{"compound": "AlMe2(OiPr) adsorbed on bare RuAl(110)", "system": "coverage 1.00 per nm², reacted: split into AlC4H10O (on Al and Ru) and CH3 (on Ru), 1 Al-C bond opened", "method": "r²SCAN+rVV10", "remark": "this method missed its lab check; counts from the monomer, though the vapour can be largely dimers; other products may be lower", "reactive adsorption energy from the gas (negative if exothermic) [eV]": -3.01}
{"compound": "Cl substituting for Si at the coincidence interface of B20 CoSi(001) with Ti(0001)", "system": "one solute atom per 1.15 nm², matched at 6:15 surface cells, rotated by 0°, Ti strained by 3.4% and -0.5%", "method": "PBEsol", "remark": "the same calculation in r2SCAN missed its lab check; an idealized interface, with no sites tried inside the Ti; the partner has distorted; a lower structure may exist; a lower, rearranged form isn't counted; the interface was relaxed in a higher electronic state; the conductor would break within itself first", "Rice-Wang change in the work of separation per solute atom (negative if embrittling) (solute on the Ti fracture surface) [eV]": -1.88}
{"compound": "atomic H adsorbed on Mo(110), with half a layer of O in threefold hollows (2×1)", "system": "coverage 0.89 per nm²", "method": "r²SCAN+rVV10", "shortest bond from adsorbate H to surface Mo [Å]": 1.87}
{"compound": "reaction Ru(cyclo[C(CHCH3)CHCHCHCH])* → Ru* + cyclo[C(CHCH3)CHCHCHCH]* on Ru/Si-terminated CsCl-type RuSi(110)", "method": "rev-vdW-DF2", "remark": "this method missed its lab check", "activation barrier from the adsorbed reactant [eV]": 2.03}
{"compound": "amorphous-phase LaAlO3", "system": "reaction La-O + NH3 → La-NH2 + H-O of one molecule with one La-O bond, at the bond with the lowest TS energy found", "method": "r²SCAN on r²SCAN+rVV10 geometries", "remark": "barely checked against measurements; a learned potential made the glass; probably about 0.2 eV too low, to judge by coupled cluster on molecules; the search is unsure in glasses with a metal; the attacked bond doesn't fully break", "activation barrier (from the molecule's lowest state beside the bond) [eV]": 0.44}
{"compound": "underdense amorphous InGaZnO4 of density 5.24 g/cm³", "system": "Zn atom (bonded to 3 O; 3.51 Å from the defect) at an O vacancy (charge 0; the missing O was bonded to 2 Ga and 1 Zn; nearest metals Ga at 1.6 Å, Ga at 1.7 Å, Zn at 2.6 Å, Ga at 3.3 Å and Zn at 3.5 Å)", "method": "LAK on r²SCAN geometries", "remark": "such values missed their lab check; a learned potential made the glass", "quadrupole coupling C_Q of ⁶⁷Zn [MHz]": 54.2}
{"compound": "alpha-gallium nitride", "system": "copper-for-gallium substitution (Cu_{Ga}), charge 0, spin 1, about Cs symmetry, nucleus: N with 3 Ga at 1.91 to 1.95 Å and 1 Cu at 1.96 Å, 1.96 Å from the atom with the most spin, mean of 2 alike", "method": "HSE06", "principal ¹⁴N hyperfine value (smallest in size) [MHz]": 1.87, "principal ¹⁴N hyperfine value (middle in size) [MHz]": 4.12, "principal ¹⁴N hyperfine value (largest in size) [MHz]": 11.8, "core-polarization part of the isotropic ¹⁴N hyperfine coupling [MHz]": -3.95}
{"compound": "SiF adsorbate on Ir(211)", "method": "optB88-vdW//rev-vdW-DF2", "remark": "the same calculation in rev-vdW-DF2 missed its lab check", "formation energy (against HF(g), SiH4(g) and H2(g)) [eV]": -3.89}